MgO [Fm-3m], interstitial P, charge +3, no free-carrier scattering, 1e20 defects/cm³ | PBEsol (partly with r²SCAN force constants) + T-matrix and Boltzmann transport (remark: the same calculation in r2SCAN missed its lab check on dopants that give free carriers; the defect's scattering is probably a little low) | mean phonon-defect scattering rate from the force-constant change alone (2 THz): 20 ns⁻¹ | mean phonon-defect scattering rate from the force-constant change alone (3 THz): 110 ns⁻¹ | mean phonon-defect scattering rate from the force-constant change alone (4 THz): 250 ns⁻¹ | mean phonon-defect scattering rate from the force-constant change alone (6 THz): 360 ns⁻¹ | mean phonon-defect scattering rate from the force-constant change alone (8 THz): 300 ns⁻¹ | mean phonon-defect scattering rate from the force-constant change alone (12 THz): 350 ns⁻¹
beta-gallium sesquioxide, point defect As(Ga), octahedral Ga site, neutral, 1e20 defects/cm³ | r²SCAN + T-matrix and Boltzmann transport (remark: this method missed its lab check) | mean phonon-defect scattering rate from the force-constant change alone (1.5 THz): 0.82 ns⁻¹ | mean phonon-defect scattering rate from the force-constant change alone (2 THz): 3.9 ns⁻¹ | mean phonon-defect scattering rate from the force-constant change alone (3 THz): 33 ns⁻¹ | mean phonon-defect scattering rate from the force-constant change alone (4 THz): 56 ns⁻¹ | mean phonon-defect scattering rate from the force-constant change alone (6 THz): 53 ns⁻¹